Q: What does r2SCAN give for GaCoU (P-62m)?
A: The ε′(633 nm) is 1.1 and the imaginary dielectric function ε<sub>2</sub>(633 nm) is 30.

Q: What does r2SCAN+rVV10 give for SbTe2 (P-3m1)?
A: The ε′(633 nm) is 21 and the imaginary dielectric function ε<sub>2</sub>(633 nm) is 9.5.

Task: estimate the r2SCAN result for Hf3Zr2Ni2 (C2/m).
Answer: ε′(633 nm) -3.0 and imaginary dielectric function ε<sub>2</sub>(633 nm) 22

Task: estimate the r2SCAN result for Al<sub>2</sub>ZnY (Cmcm).
Answer: ε′(633 nm) 1.9 and imaginary dielectric function ε<sub>2</sub>(633 nm) 23

Q: What does r2SCAN give for IrRuZrY (P4mm)?
A: The ε′(633 nm) is -2.9 and the imaginary dielectric function ε<sub>2</sub>(633 nm) is 16.

Task: estimate the r2SCAN result for AlTaGe (F222).
Answer: ε′(633 nm) 7.7 and imaginary dielectric function ε<sub>2</sub>(633 nm) 22

Q: What does r2SCAN give for AgCuSr (P-6m2)?
A: The ε′(633 nm) is -6.7 and the imaginary dielectric function ε<sub>2</sub>(633 nm) is 12.

Task: estimate the r2SCAN result for NiLa<sub>2</sub>N (Cmcm).
Answer: ε′(633 nm) 2.2 and imaginary dielectric function ε<sub>2</sub>(633 nm) 15

Task: estimate the r2SCAN result for BiSnLa<sub>6</sub> (P4/mmm).
Answer: ε′(633 nm) -9.1 and imaginary dielectric function ε<sub>2</sub>(633 nm) 17

Q: What does r2SCAN give for ordered Ba<sub>0.5</sub>Ca<sub>0.5</sub>AuP (P-3m1)?
A: The ε′(633 nm) is 12 and the imaginary dielectric function ε<sub>2</sub>(633 nm) is 11.

Task: estimate the r2SCAN result for Al<sub>2</sub>CuLa<sub>2</sub> (C2/m).
Answer: ε′(633 nm) -3.3 and imaginary dielectric function ε<sub>2</sub>(633 nm) 24

Q: What does r2SCAN give for Al<sub>2</sub>Mg<sub>9</sub>Ba (I4<sub>1</sub>/amd)?
A: The ε′(633 nm) is -22 and the imaginary dielectric function ε<sub>2</sub>(633 nm) is 26.

Task: estimate the r2SCAN result for SrCoRuAs2 (I-4m2).
Answer: ε′(633 nm) 1.3 and imaginary dielectric function ε<sub>2</sub>(633 nm) 17

Task: estimate the r2SCAN result for CuIr<sub>4</sub>Ca<sub>2</sub>Ge<sub>3</sub> (P-4m2).
Answer: ε′(633 nm) -1.2 and imaginary dielectric function ε<sub>2</sub>(633 nm) 22

Task: estimate the r2SCAN result for Sn<sub>2</sub>Ag<sub>7</sub>Mg<sub>2</sub> (C2/m).
Answer: ε′(633 nm) -13 and imaginary dielectric function ε<sub>2</sub>(633 nm) 20

Q: What does r2SCAN give for antiperovskite SnMn<sub>3</sub>N?
A: The ε′(633 nm) is -1.7 and the imaginary dielectric function ε<sub>2</sub>(633 nm) is 19.